Computed values

Q: What does AM05 give for Cl substituting for Br in C2NH8Br (P21/m) (1 in 4)?
A: The theoretical widest band gap in the vicinity of the Fermi level is 5.096 eV and the theoretical energy gap between occupied and unoccupied states is 5.096 eV.

Q: What does r2SCAN give for an As substitutional on Te in Mg2SiTe4 (I-42m) (1/20 substitution) (remark: doubtful)?
A: The theoretical widest band gap in the vicinity of the Fermi level is 0.934 eV.

Q: What does PBEsol give for Zn5STe4 (Cm)?
A: The theoretical widest band gap in the vicinity of the Fermi level is 0.943 eV and the theoretical energy gap between occupied and unoccupied states is 0.943 eV.

Task: estimate the PBEsol result for a neutral missing Gd atom (site 1 of 2) in Gd2O7V2 (P-1) (44-site supercell) (remark: not the ground state).
Answer: theoretical widest band gap in the vicinity of the Fermi level 2.643 eV and theoretical energy gap between occupied and unoccupied states 0.000 eV